{"formula": "a free-standing (111) film of 5 cation layers cut from cubic P-43m ZrO2", "case": "at -1.5% biaxial strain, bare, held to its symmetry", "xc": "LDA on r2SCAN+rVV10 geometries", "remark": "not checked against measurements", "E_bulk(parent crystal, same strain) − E_bulk(monoclinic P21/c, unstrained) [meV per cation]": 60.9}